1. MoPt2 (Immm), -1% uniaxial strain along [100]: GGA-PBEsol minimum optical phonon frequency ω_min at the Γ point (imaginary modes negative) 110.9 cm⁻¹
2. Ti3Mo2Si2C7 (R3m), -0.75% biaxial strain in the (0001) plane: r²SCAN minimum optical phonon frequency ω_min at the Γ point (imaginary modes negative) 40.48 cm⁻¹
3. Ag2Pd3Zn (No. 123): HSE12 (remark: doubtful: it relaxed to a cell whose proportions differ from the given one's by over 8%) minimum optical phonon frequency ω_min at the Γ point (imaginary modes negative) 84.10 cm⁻¹
4. SiGe5 (No. 44): r²SCAN minimum optical phonon frequency ω_min at the Γ point (imaginary modes negative) 86.09 cm⁻¹
5. C15 NbCo2 (Fd-3m), +2% uniaxial strain along [111]: HSE minimum optical phonon frequency ω_min at the Γ point (imaginary modes negative) -108.5 cm⁻¹
6. Mn2FeAl3 (No. 123), +6.75% shear strain between [001] and [110]: SevenNet-0 (machine-learned potential) minimum optical phonon frequency ω_min at the Γ point (imaginary modes negative) 122.3 cm⁻¹
7. AuSO4 (No. 82): r²SCAN (remark: doubtful) minimum optical phonon frequency ω_min at the Γ point (imaginary modes negative) 14.26 cm⁻¹
8. HfTiNbGe (No. 99): MACE-MPA-0 (machine-learned potential) minimum optical phonon frequency ω_min at the Γ point (imaginary modes negative) 101.9 cm⁻¹
9. AlYGaSn (No. 47): GGA-PBEsol minimum optical phonon frequency ω_min at the Γ point (imaginary modes negative) 42.80 cm⁻¹
10. ordered Hg0.4Zn0.6S0.6Se0.4 (No. 160): r²SCAN minimum optical phonon frequency ω_min at the Γ point (imaginary modes negative) 20.24 cm⁻¹, Tr(κL)/3 at room temperature 1.147 W m-1 K-1, κL perpendicular to c at room temperature 1.544 W m-1 K-1, average lattice thermal conductivity of the isotopically pure crystal at room temperature 1.165 W m-1 K-1
11. Te4Sb3AsBr4 (No. 8), on the lattice of Te4Sb3AsI4: HSE06+D3(BJ) minimum optical phonon frequency ω_min at the Γ point (imaginary modes negative) 30.94 cm⁻¹
12. AgYSSe (R3m), on the lattice of NaYSSe: PBEsol+D3(BJ)+SOC minimum optical phonon frequency ω_min at the Γ point (imaginary modes negative) 19.52 cm⁻¹
13. CaTeO4 (No. 13): GGA-PBEsol minimum optical phonon frequency ω_min at the Γ point (imaginary modes negative) 89.99 cm⁻¹, mean electronic dielectric constant ε∞ 3.901, orientationally averaged refractive index in the long-wavelength limit 1.975
14. Na2LaTlI6 (No. 146), at 3 GPa: r2SCAN+D4 minimum optical phonon frequency ω_min at the Γ point (imaginary modes negative) 25.84 cm⁻¹, mean electronic dielectric constant ε∞ 4.309, orientationally averaged refractive index in the long-wavelength limit 2.076, extraordinary minus ordinary refractive index -0.022
15. ReNbB2 (No. 38): PET-OMat-S (machine-learned potential) minimum optical phonon frequency ω_min at the Γ point (imaginary modes negative) 171.4 cm⁻¹
16. RhPdAg4 (No. 47): r²SCAN minimum optical phonon frequency ω_min at the Γ point (imaginary modes negative) 52.91 cm⁻¹
17. Pb6Se5Te (C2/m): GGA-PBEsol minimum optical phonon frequency ω_min at the Γ point (imaginary modes negative) 31.63 cm⁻¹, Tr(κL)/3 at room temperature 1.188 W m-1 K-1, average lattice thermal conductivity of the isotopically pure crystal at room temperature 1.190 W m-1 K-1
18. Zn3TeN4 (No. 121): PET-OMat-S (machine-learned potential) minimum optical phonon frequency ω_min at the Γ point (imaginary modes negative) 139.3 cm⁻¹
19. CaMgAgEu (No. 216): PET-OMat-S (machine-learned potential) (remark: not the ground state) minimum optical phonon frequency ω_min at the Γ point (imaginary modes negative) 58.98 cm⁻¹
20. NbIrCo (No. 194), +3.6% uniaxial strain along [11-20]: PET-OMat-S (machine-learned potential) minimum optical phonon frequency ω_min at the Γ point (imaginary modes negative) 73.22 cm⁻¹
21. BiAlO3 (P4mm), at 5 GPa: GGA-PBEsol minimum optical phonon frequency ω_min at the Γ point (imaginary modes negative) -74.54 cm⁻¹
22. Co2NiAl (No. 123), at 12 GPa: EAM (force field) (remark: doubtful: it relaxed to a cell whose proportions differ from the given one's by over 8%) minimum optical phonon frequency ω_min at the Γ point (imaginary modes negative) 205.2 cm⁻¹
23. Sc3SeP2 (No. 71): GGA-PBEsol minimum optical phonon frequency ω_min at the Γ point (imaginary modes negative) 122.3 cm⁻¹
24. EuFeGe3 (I4mm): GGA-PBEsol minimum optical phonon frequency ω_min at the Γ point (imaginary modes negative) 94.59 cm⁻¹
25. MnPd2Pb (No. 225): optB86b-vdW minimum optical phonon frequency ω_min at the Γ point (imaginary modes negative) 94.42 cm⁻¹
26. KSr4 (R-3m): HSE minimum optical phonon frequency ω_min at the Γ point (imaginary modes negative) 58.25 cm⁻¹
27. cubic TiS2 (No. 227), +6.75% shear strain between [110] and [001]: PET-OMat-S (machine-learned potential) minimum optical phonon frequency ω_min at the Γ point (imaginary modes negative) -83.33 cm⁻¹
28. YInS3 (No. 36), on the lattice of ScInS3: rVV10 minimum optical phonon frequency ω_min at the Γ point (imaginary modes negative) 34.63 cm⁻¹
29. HfCo2Cu (No. 123): r²SCAN minimum optical phonon frequency ω_min at the Γ point (imaginary modes negative) 147.2 cm⁻¹
30. Cu2Al3 (No. 164), +3.6% shear strain between [11-20] and [0001]: PET-OMat-S (machine-learned potential) minimum optical phonon frequency ω_min at the Γ point (imaginary modes negative) 117.4 cm⁻¹
31. BeHgCdTe3 (No. 44): GAM minimum optical phonon frequency ω_min at the Γ point (imaginary modes negative) 24.07 cm⁻¹
32. H5NI2 (Imm2): HSE06+D3 minimum optical phonon frequency ω_min at the Γ point (imaginary modes negative) 50.25 cm⁻¹